{"compound": "hexagonal Ta5N6(0001) grown on rhombohedral Sb2Te3(0001)", "method": "r2SCAN+rVV10", "shortest distance across the interface [angstrom]": 2.78, "interfacial dipole shift [eV]": -0.194}